First-principles data

With HSE06+D3, we obtain for InNHF in Pca21 a formation energy of -1.02 eV per atom.